Ca2TiSnO6 [Fm-3m, No. 225] by vdW-DF-C09 (remark: doubtful) → mean electron mass 1.91 electron masses
SrPbHfTiO6 [Pmm2, No. 25] by DFT-PBEsol → lattice constant a 5.619 Å, lattice constant b 5.642 Å, lattice constant c 4.146 Å, density 7.798 g/cm³, mean distance to the nearest neighbour 2.057 Å, shortest distance from Sr to its first shell of neighbours 2.633 Å
Ba2PtCdC6 [Fm-3m, No. 225] by MACE-MPA-0 (machine-learned potential) (remark: without LO-TO splitting) → top optical phonon 610 cm⁻¹
K2WOF4 [Cmcm] by DFT-PBEsol → energy of formation -2.28 eV per atom
GaAl6SbAs6 [Imm2, No. 44] by PET-OMAD-S+D3(BJ) (machine-learned potential) → lowest optical phonon at the zone centre (negative if imaginary) 45.84 cm⁻¹
L12 Pd3Fe by revPBE → calculated band gap 0.00 eV [expt.: band gap 0 eV (a metal, no gap)]
Cd2BiTaO6 [R-3, No. 148], ε_biax = -1% in the (0001) plane by MACE-MPA-0 (machine-learned potential) → energy relative to the unstrained cell 2.280 meV/atom, mean in-plane stress, positive in tension -2.580 GPa
ordered SnS0.5Se0.5 [Pmn2_1, No. 31], ε_biax = +1% in the (010) plane by rev-vdW-DF2 → volume 26.5 Å³ per atom
arsenopyrite FeAsS, +4.5% shear deformation between [100] and [010] by PET-MAD-S 1.6 (machine-learned potential) → energy relative to the unstrained cell 10.78 meV/atom, shear stress 5.403 GPa
Ge2SbScSe5, atomically thin sheet, biaxially strained in plane by -1% by DFT-r2SCAN → calculated band gap 0.84 eV
ordered Sn0.5Si0.5O2 [Cmmm, No. 65], ε_biax = -2% in the (001) plane by DFT-PBEsol → longest distance from O to its first shell of neighbours 2.244 Å, strain normal to the (001) plane 1.441 %
LiAlI4, atomically thin sheet by DFT-PBE → ionization potential 5.98 eV
CsTlI3 [Pm-3m] by DFT-PBEsol → energy of formation -1.27 eV per atom
ordered Hf0.25Zr0.5Ti0.25N [Imm2, No. 44], ε_biax = +0.75% in the (001) plane by DFT-PBE → longest distance from Ti to its first shell of neighbours 2.233 Å, strain normal to the (001) plane -0.400 %
AgAsNF [R3m, No. 160] by PBE+D3(BJ) → energy of formation -0.16 eV per atom
In6Se5S, atomically thin sheet, uniaxial strain of +1% parallel to the shortest primitive vector by PBE+D3(BJ) → mean electron mass 0.19 electron masses
C14 ZrMn2 [P6_3/mmc, No. 194] by DFT (LDA) → density of states within about 0.4 eV of the Fermi level 1.359 states/eV per atom, largest spin moment on one atom 0.000 μB
Pb2SnS3 [Immm, No. 71] by DFT (LDA) → lowest optical phonon at the zone centre (negative if imaginary) 31.27 cm⁻¹
MoSeTe [P6_3mc, No. 186], ε_biax = +0.5% in the (0001) plane by GLLB-SC → calculated band gap 1.06 eV
Rb4CdAsP [R3m, No. 160] by DFT-PBEsol (remark: without LO-TO splitting) → top optical phonon 330 cm⁻¹
VNbSe4 [P2_1/c, No. 14], FM ordering by DFT-r2SCAN (remark: doubtful: it includes the strain energy of another functional's geometry) → energy of formation -0.78 eV per atom
CdTl2SnSb4 [Cm] by DFT-PBEsol → energy of formation 0.10 eV per atom
LaNdO3 [P3m1, No. 156] by DFT-PBE → largest spin moment on one atom 2.799 μB
TeCrO6 [P4cc, No. 103], at 2.5 GPa by PET-OMat-S (machine-learned potential) → volume 12.4 Å³ per atom